Simulation summary

A neutral Al vacancy (V_Al) in AlPt2 (#62) (μ_Al at the Al-rich limit) was studied in r2SCAN, where its defect formation energy equals 3.22 eV.

Within r2SCAN, a neutral Ge vacancy (V_Ge) in pyrochlore indium digermanate (μ_Ge at the Ge-rich limit) is found to have a defect formation energy of 9.91 eV.

A neutral Ca vacancy (V_Ca) in cubic AuBiCa (μ_Ca at the Ca-rich limit) was studied in r2SCAN+rVV10, where its defect formation energy equals 2.89 eV.

Within r2SCAN+rVV10, a neutral S vacancy (V_S) in Bi2SSe2 (#166) (μ_S at the S-rich limit) is found to have a defect formation energy of 2.21 eV.

A neutral Al vacancy (V_Al) in Al16Hf6Rh7 (#225) (Wyckoff position 32f (0.34, 0.34, 0.34), in the Al-rich limit) was studied in r2SCAN, where its defect formation energy equals 2.51 eV.

Within r2SCAN+rVV10, a neutral C vacancy in Nd2BC (C2/m) (C-rich) is found to have a defect formation energy of 1.59 eV.

A neutral C vacancy (V_C) in C3NTi4 (#166) (lattice site 3a (0 0 0), μ_C at the C-rich limit) was studied in r2SCAN, where its defect formation energy equals 0.97 eV.

A neutral Cu vacancy (V_Cu) in AsCuSr (#194) (μ_Cu at the Cu-rich limit) was studied in r2SCAN, where its defect formation energy equals -0.17 eV.